Simulation summary

According to r2SCAN+rVV10, P63/mcm Zr5Al3C(10-11) on F-43m ZnTe(110) has a shortest interatomic distance across the interface of 2.08 angstrom and an interfacial dipole shift of -0.58 eV.
At the r2SCAN+rVV10 level, Pm-3m TbHg(111) on Fd-3m C(111) shows a shortest interatomic distance across the interface of 2.26 angstrom.
At the r2SCAN+rVV10 level, SrRuO3 (100) grown on Cu3TaS4 (110) shows a shortest interatomic distance across the interface of 1.87 angstrom and an interfacial dipole shift of -1.13 eV.
At the r2SCAN+rVV10 level, P4/nmm HfSiS(001) on P63mc CdSe(10-10) shows a shortest interatomic distance across the interface of 2.95 angstrom and an interfacial dipole shift of -0.14 eV.
At the r2SCAN+rVV10 level, Au (100) grown on monoclinic HfO2 (11-1) shows a shortest interatomic distance across the interface of 2.19 angstrom and an interfacial dipole shift of 0.44 eV.
At the r2SCAN+rVV10 level, Hf3AlN (001) grown on LaYO3 (100) shows a shortest interatomic distance across the interface of 1.97 angstrom and an interfacial dipole shift of 1.80 eV.
At the r2SCAN+rVV10 level, monoclinic MoO2 (10-1) grown on Nb2O5 (100) shows a shortest interatomic distance across the interface of 2.00 angstrom and an interfacial dipole shift of -0.95 eV.
According to r2SCAN+rVV10, Fd-3m YRh2(110) on Cmc21 Si2N2O(110) has a shortest interatomic distance across the interface of 2.16 angstrom and an interfacial dipole shift of -0.60 eV.
According to r2SCAN+rVV10, V2C (110) grown on Ca2ZnN2 (001) has a shortest interatomic distance across the interface of 1.81 angstrom and an interfacial dipole shift of 2.09 eV.
According to r2SCAN+rVV10, LaPd3 (100) grown on HfGeO4 (001) has a shortest interatomic distance across the interface of 2.41 angstrom and an interfacial dipole shift of -0.64 eV.
At the r2SCAN+rVV10 level, NbRu (111) grown on Ca3Ti2O7 (100) shows a shortest interatomic distance across the interface of 1.95 angstrom and an interfacial dipole shift of 1.56 eV.
According to r2SCAN+rVV10, TiRu (111) grown on AlGa3N4 (010) [wurtzite (11-20)] has a shortest interatomic distance across the interface of 1.90 angstrom and an interfacial dipole shift of -0.88 eV.